First-principles data

At the r2SCAN+rVV10 level, CH<sub>3</sub>F(ads) on β-Si<sub>3</sub>N<sub>4</sub>(0001), surface termination 6.0 NH<sub>2</sub>/nm² + 6.0 NH/nm² (molecular adsorption, coverage 0.67 nm⁻²) shows a min. nonbonded d(F···H), F in adsorbate, H in surface of 2.59 Å, a largest C-F bond length change, adsorbed minus free molecule of 0.010 Å and a largest C-H bond length change, adsorbed minus free molecule of -0.002 Å.

At the r2SCAN+rVV10 level, adsorption system of C<sub>2</sub>F<sub>6</sub> on hydroxylated Al<sub>2</sub>O<sub>3</sub>(0001) (α phase), 15.3 bridging OH nm^-2 (molecular adsorption, coverage 0.73 nm⁻²) shows a min. nonbonded d(F···H), F in adsorbate, H in surface of 2.31 Å, a largest C-F bond length change, adsorbed minus free molecule of -0.003 Å and a maximum adsorption-induced C–C bond length change of 0.001 Å.